Within HSE06 + spin-orbit coupling, mobile holes (h⁺) in zinc-blende cadmium selenide is found to have a thermopower at 600 K for a doping level of 1e+18 cm⁻³ of 601 μV/K, a thermopower at 600 K for a doping level of 1e+19 cm⁻³ of 404 μV/K, a thermopower at 600 K for a doping level of 1e+20 cm⁻³ of 216 μV/K and a thermopower at 600 K for a doping level of 1e+21 cm⁻³ of 88 μV/K. Free carriers (electrons) in monoclinic Ca3Si2P4 in #14 was studied in HSE06 + spin-orbit coupling, where its thermopower at 600 K for a doping level of 1e+18 cm⁻³ equals -614 μV/K, its thermopower at 600 K for a doping level of 1e+19 cm⁻³ equals -416 μV/K, its thermopower at 600 K for a doping level of 1e+20 cm⁻³ equals -222 μV/K and its thermopower at 600 K for a doping level of 1e+21 cm⁻³ equals -68 μV/K. Within r2SCAN + spin-orbit coupling, mobile holes (h⁺) in monoclinic Ga3ScN4 in #8 is found to have a thermopower at 600 K for a doping level of 1e+18 cm⁻³ of 760 μV/K, a thermopower at 600 K for a doping level of 1e+19 cm⁻³ of 561 μV/K, a thermopower at 600 K for a doping level of 1e+20 cm⁻³ of 364 μV/K and a thermopower at 600 K for a doping level of 1e+21 cm⁻³ of 177 μV/K. Electrons in HgCdSe2 in Cm was studied in HSE06 + spin-orbit coupling, where its thermopower at 600 K for a doping level of 1e+18 cm⁻³ equals -234 μV/K and its thermopower at 600 K for a doping level of 1e+19 cm⁻³ equals -92 μV/K. Within r2SCAN + spin-orbit coupling, mobile holes (h⁺) in triclinic Sr2BaSi3O9 in #2 is found to have a thermopower at 600 K for a doping level of 1e+18 cm⁻³ of 722 μV/K, a thermopower at 600 K for a doping level of 1e+19 cm⁻³ of 524 μV/K, a thermopower at 600 K for a doping level of 1e+20 cm⁻³ of 324 μV/K and a thermopower at 600 K for a doping level of 1e+21 cm⁻³ of 111 μV/K. Free carriers (electrons) in orthorhombic barium metavanadate (BaV2O6) in #21 was studied in HSE06 + spin-orbit coupling, where its thermopower at 600 K for a doping level of 1e+18 cm⁻³ equals -755 μV/K, its thermopower at 600 K for a doping level of 1e+19 cm⁻³ equals -557 μV/K, its thermopower at 600 K for a doping level of 1e+20 cm⁻³ equals -359 μV/K and its thermopower at 600 K for a doping level of 1e+21 cm⁻³ equals -166 μV/K. Within HSE06 + spin-orbit coupling, mobile holes (h⁺) in tetragonal HgAg2GeTe4 in #82 is found to have a thermopower at 600 K for a doping level of 1e+18 cm⁻³ of 276 μV/K, a thermopower at 600 K for a doping level of 1e+19 cm⁻³ of 336 μV/K, a thermopower at 600 K for a doping level of 1e+20 cm⁻³ of 162 μV/K and a thermopower at 600 K for a doping level of 1e+21 cm⁻³ of 58 μV/K. Within r2SCAN + spin-orbit coupling, electrons in Ca3TeO6 in P21/c is found to have a thermopower at 600 K for a doping level of 1e+18 cm⁻³ of -557 μV/K, a thermopower at 600 K for a doping level of 1e+19 cm⁻³ of -362 μV/K, a thermopower at 600 K for a doping level of 1e+20 cm⁻³ of -193 μV/K and a thermopower at 600 K for a doping level of 1e+21 cm⁻³ of -90 μV/K. Within r2SCAN + spin-orbit coupling, electrons in Y6TeO12 in R-3 is found to have a thermopower at 600 K for a doping level of 1e+18 cm⁻³ of -573 μV/K, a thermopower at 600 K for a doping level of 1e+19 cm⁻³ of -376 μV/K, a thermopower at 600 K for a doping level of 1e+20 cm⁻³ of -190 μV/K and a thermopower at 600 K for a doping level of 1e+21 cm⁻³ of -61 μV/K. Mobile holes (h⁺) in hexagonal ZrPt2Ba3O9 in #194 was studied in HSE06 + spin-orbit coupling, where its thermopower at 600 K for a doping level of 1e+18 cm⁻³ equals 770 μV/K, its thermopower at 600 K for a doping level of 1e+19 cm⁻³ equals 571 μV/K, its thermopower at 600 K for a doping level of 1e+20 cm⁻³ equals 373 μV/K and its thermopower at 600 K for a doping level of 1e+21 cm⁻³ equals 178 μV/K. Holes in rock-salt ScAs in Fm-3m was studied in r2SCAN + spin-orbit coupling (remark: The undoped crystal's own electrons and holes change the coefficient by 10 μV/K or more up to 10²¹ per cm³ at 300 K, up to 10²¹ at 600 K and up to 10²¹ at 900 K, and the second set's often at heavier doping and lower temperature too. Those values, of which some even have their sign reversed, hang on the overlap, and on giving electrons and holes the same relaxation time. r2SCAN can close a real gap. HSE06 gives these bands no gap), where its thermopower at 600 K for a doping level of 1e+18 cm⁻³ equals -10 μV/K, its thermopower at 600 K for a doping level of 1e+19 cm⁻³ equals -10 μV/K, its thermopower at 600 K for a doping level of 1e+20 cm⁻³ equals -9 μV/K and its thermopower at 600 K for a doping level of 1e+21 cm⁻³ equals 0 μV/K. Within HSE06 + spin-orbit coupling, free carriers (electrons) in beta-tin(II) selenide is found to have a thermopower at 600 K for a doping level of 1e+18 cm⁻³ of -416 μV/K, a thermopower at 600 K for a doping level of 1e+19 cm⁻³ of -274 μV/K and a thermopower at 600 K for a doping level of 1e+20 cm⁻³ of -117 μV/K. Within HSE06 + spin-orbit coupling, free carriers (electrons) in monoclinic BWO (Bi2WO6) in #12 is found to have a thermopower at 600 K for a doping level of 1e+18 cm⁻³ of -726 μV/K, a thermopower at 600 K for a doping level of 1e+19 cm⁻³ of -528 μV/K, a thermopower at 600 K for a doping level of 1e+20 cm⁻³ of -329 μV/K and a thermopower at 600 K for a doping level of 1e+21 cm⁻³ of -128 μV/K. Within HSE06 + spin-orbit coupling, free carriers (electrons) in orthorhombic TaBi3O7 in #20 is found to have a thermopower at 600 K for a doping level of 1e+18 cm⁻³ of -716 μV/K, a thermopower at 600 K for a doping level of 1e+19 cm⁻³ of -518 μV/K, a thermopower at 600 K for a doping level of 1e+20 cm⁻³ of -321 μV/K and a thermopower at 600 K for a doping level of 1e+21 cm⁻³ of -128 μV/K. Free carriers (electrons) in orthorhombic La3SiN4F in #62 was studied in HSE06 + spin-orbit coupling, where its thermopower at 600 K for a doping level of 1e+18 cm⁻³ equals -604 μV/K, its thermopower at 600 K for a doping level of 1e+19 cm⁻³ equals -407 μV/K, its thermopower at 600 K for a doping level of 1e+20 cm⁻³ equals -219 μV/K and its thermopower at 600 K for a doping level of 1e+21 cm⁻³ equals -67 μV/K. Within HSE06 + spin-orbit coupling, holes in LiAlP2S6 in C2/c is found to have a thermopower at 600 K for a doping level of 1e+18 cm⁻³ of 724 μV/K, a thermopower at 600 K for a doping level of 1e+19 cm⁻³ of 526 μV/K, a thermopower at 600 K for a doping level of 1e+20 cm⁻³ of 328 μV/K and a thermopower at 600 K for a doping level of 1e+21 cm⁻³ of 140 μV/K. Within HSE06 + spin-orbit coupling, holes in MgP4 in P21/c is found to have a thermopower at 600 K for a doping level of 1e+18 cm⁻³ of 617 μV/K, a thermopower at 600 K for a doping level of 1e+19 cm⁻³ of 422 μV/K, a thermopower at 600 K for a doping level of 1e+20 cm⁻³ of 247 μV/K and a thermopower at 600 K for a doping level of 1e+21 cm⁻³ of 95 μV/K. Within HSE06 + spin-orbit coupling, mobile holes (h⁺) in tetragonal CuYOSe in #129 is found to have a thermopower at 600 K for a doping level of 1e+18 cm⁻³ of 650 μV/K, a thermopower at 600 K for a doping level of 1e+19 cm⁻³ of 453 μV/K, a thermopower at 600 K for a doping level of 1e+20 cm⁻³ of 265 μV/K and a thermopower at 600 K for a doping level of 1e+21 cm⁻³ of 111 μV/K. Mobile holes (h⁺) in trigonal Al2CaSi2 in #164 was studied in r2SCAN + spin-orbit coupling (remark: The undoped crystal's own electrons and holes change the coefficient by 10 μV/K or more up to 10²⁰ per cm³ at 300 K, up to 10²⁰ at 600 K and up to 10²¹ at 900 K, and the second set's often at heavier doping and lower temperature too. Those values, of which some even have their sign reversed, hang on the overlap, and on giving electrons and holes the same relaxation time. r2SCAN can close a real gap. HSE06 gives these bands no gap), where its thermopower at 600 K for a doping level of 1e+18 cm⁻³ equals -34 μV/K, its thermopower at 600 K for a doping level of 1e+19 cm⁻³ equals -33 μV/K, its thermopower at 600 K for a doping level of 1e+20 cm⁻³ equals -22 μV/K and its thermopower at 600 K for a doping level of 1e+21 cm⁻³ equals 48 μV/K. Electrons in Cd5Te4S in R3m was studied in r2SCAN + spin-orbit coupling (remark: The undoped crystal's own electrons and holes change the coefficient by 10 μV/K or more up to 10¹⁸ per cm³ at 900 K, and the second set's often at heavier doping and lower temperature too. Those values hang on the gap, and on giving electrons and holes the same relaxation time. r2SCAN usually makes a gap too narrow. HSE06 gives these bands a gap of 0.84 eV), where its thermopower at 600 K for a doping level of 1e+18 cm⁻³ equals -313 μV/K, its thermopower at 600 K for a doping level of 1e+19 cm⁻³ equals -145 μV/K and its thermopower at 600 K for a doping level of 1e+20 cm⁻³ equals -47 μV/K. Free carriers (electrons) in orthorhombic Zr2Ca3O7 in #63 was studied in r2SCAN + spin-orbit coupling, where its thermopower at 600 K for a doping level of 1e+18 cm⁻³ equals -583 μV/K, its thermopower at 600 K for a doping level of 1e+19 cm⁻³ equals -386 μV/K, its thermopower at 600 K for a doping level of 1e+20 cm⁻³ equals -196 μV/K and its thermopower at 600 K for a doping level of 1e+21 cm⁻³ equals -61 μV/K. Within r2SCAN + spin-orbit coupling, free carriers (electrons) in rhombohedral HgSbAs in #160 (remark: The undoped crystal's own electrons and holes change the coefficient by 10 μV/K or more up to 10²¹ per cm³ at 300 K, up to 10²¹ at 600 K and up to 10²¹ at 900 K, and the second set's often at heavier doping and lower temperature too. Those values hang on the overlap, and on giving electrons and holes the same relaxation time. r2SCAN can close a real gap. HSE06 gives these bands no gap) is found to have a thermopower at 600 K for a doping level of 1e+18 cm⁻³ of -36 μV/K, a thermopower at 600 K for a doping level of 1e+19 cm⁻³ of -36 μV/K, a thermopower at 600 K for a doping level of 1e+20 cm⁻³ of -37 μV/K and a thermopower at 600 K for a doping level of 1e+21 cm⁻³ of -40 μV/K. Electrons in CsCO2N5 in C2/c was studied in r2SCAN + spin-orbit coupling (remark: The electrons are so heavy that they may hop rather than move in bands, which the calculation assumes), where its thermopower at 600 K for a doping level of 1e+18 cm⁻³ equals -861 μV/K, its thermopower at 600 K for a doping level of 1e+19 cm⁻³ equals -663 μV/K, its thermopower at 600 K for a doping level of 1e+20 cm⁻³ equals -464 μV/K and its thermopower at 600 K for a doping level of 1e+21 cm⁻³ equals -266 μV/K. Free carriers (electrons) in Ruddlesden–Popper SnCs2I2Cl2 in #139 was studied in r2SCAN + spin-orbit coupling, where its thermopower at 600 K for a doping level of 1e+18 cm⁻³ equals -504 μV/K, its thermopower at 600 K for a doping level of 1e+19 cm⁻³ equals -307 μV/K, its thermopower at 600 K for a doping level of 1e+20 cm⁻³ equals -128 μV/K and its thermopower at 600 K for a doping level of 1e+21 cm⁻³ equals -57 μV/K.